DFT results

According to r2SCAN+rVV10//rev-vdW-DF2, the reaction CH3Cl* → CH3* + Cl* on Si-terminated HfSi(210) (axes b < c < a) (remark: the same calculation in rev-vdW-DF2 missed its lab check) has an activation barrier from the adsorbed reactant of 0.72 eV and an energy of the transition state relative to the gas-phase reactant of -0.14 eV. At the RPBE//rev-vdW-DF2 level, the loss of one H atom from adsorbed CHC(CH)O to the Ru(10-15) surface, leaving CHC(C)O* and H* shows an activation barrier from the adsorbed reactant of 0.54 eV. At the r2SCAN+rVV10//rev-vdW-DF2 level, the elementary step CH2NH* + * → CH2* + NH* on Ir(111) (remark: the same calculation in rev-vdW-DF2 missed its lab check) shows an activation barrier from the adsorbed reactant of 1.48 eV and an energy of the transition state relative to the gas-phase reactant of -0.70 eV. At the optB88-vdW//rev-vdW-DF2 level, the reaction Mo(cyclo[CCHCHCHCHCH])(CO)3* → Mo(CO)3* + cyclo[CCHCHCHCHCH]* on Mo(110) (remark: the same calculation in rev-vdW-DF2 missed its lab check) shows an activation barrier from the adsorbed reactant of 0.51 eV. At the RPBE//rev-vdW-DF2 level, the reaction Mo((CH3)3CN)2* → Mo(CH3C(CH2)(CH3)N)((CH3)3CN)* + H* on Si-terminated tetragonal MoSi2(112) shows an activation barrier from the adsorbed reactant of 1.76 eV. At the rev-vdW-DF2 level, the reaction Al(CH3)3* → Al(CH3)2* + CH3* on Al/Ni-terminated NiAl(110) precovered with 3.7 (Cp) per nm² (1.64 nm² cell) (remark: this method missed its lab check on clean surfaces' barriers; it may split as it lands; the barrier may be too high, as the path starts above the reactants' lowest state; the saddle has no imaginary mode on a rigid slab; the saddle is mainly another motion than the bond's breaking) shows an activation barrier from the adsorbed reactant of 1.25 eV. According to r2SCAN+rVV10//rev-vdW-DF2, the reaction CH4* → CH3* + H* on Al-terminated RuAl(100) precovered with 5.6 CH3 per nm² (1.07 nm² cell) (remark: the same calculation in rev-vdW-DF2 missed its lab check on clean surfaces' barriers) has an activation barrier from the adsorbed reactant of 1.48 eV, an energy of the transition state relative to the gas-phase reactant of 1.31 eV and an energy of the transition state less that on the clean surface, both relative to the gas of -0.10 eV. According to r2SCAN+rVV10//rev-vdW-DF2, the loss of one O atom from adsorbed OCHC(O)O to the Cu(111) surface, leaving CHC(O)O* and O* (remark: the same calculation in rev-vdW-DF2 missed its lab check) has an activation barrier from the adsorbed reactant of 1.63 eV. At the rev-vdW-DF2 level, the decomposition of CH3C(O)CHC(CH2)O* into CH2C(O)CHC(CH2)O* and H* over Ni/Si-terminated NiSi(010) (lattice constants ordered b < a < c) (remark: this method missed its lab check) shows an activation barrier from the adsorbed reactant of 0.89 eV. At the r2SCAN+rVV10//rev-vdW-DF2 level, the reaction Rh(acac)(cod)* → Rh(CH3C(O)CHC(CH2)O)(cod)* + H* on Rh(111) precovered with 5.1 H per nm² (1.57 nm² cell, acac: acetylacetonate, cod: 1,5-cyclooctadiene) (remark: the same calculation in rev-vdW-DF2 missed its lab check on clean surfaces' barriers; the slab's lower magnetic state isn't used) shows an activation barrier from the adsorbed reactant of 0.40 eV and an energy of the transition state less that on the clean surface, both relative to the gas of 0.09 eV. At the r2SCAN+rVV10//rev-vdW-DF2 level, the reaction TiI* → Ti* + I* on Si/Ti-terminated C54-TiSi2(131) (axes a < b < c) (remark: the same calculation in rev-vdW-DF2 missed its lab check; the top lies below the separated reactants or products) shows an activation barrier from the adsorbed reactant of 0.76 eV. According to rev-vdW-DF2, the reaction Mo(NH2)(Cp)* → Mo(Cp)* + NH2* on Mo/N-terminated β-Mo2N(001) (remark: this method missed its lab check) has an activation barrier from the adsorbed reactant of 0.99 eV.